First-principles data

[LDA] iron trigallide (P4_2/mnm), Mn atom occupying a Fe lattice site (MnFe), 25% Mn doping: net spin moment of the cell = 1 μB, largest spin moment on one atom = 1.044 μB
[PBE] alpha-quartz silica, Ga atom occupying a Si lattice site (GaSi), 1 of 9 replaced: net spin moment of the cell = 1 μB, largest spin moment on one atom = 0.152 μB
[PBEsol+D3(BJ)] InGa2AlO6 (R3), Cd substituting for Al, 1 in 4: net spin moment of the cell = 1 μB, largest spin moment on one atom = 0.099 μB
[HSEsol] cubic perovskite strontium ferrate(IV) (Pm-3m), La atom occupying a Sr lattice site (LaSr), 25% La doping: net spin moment of the cell = 17 μB, largest spin moment on one atom = 3.817 μB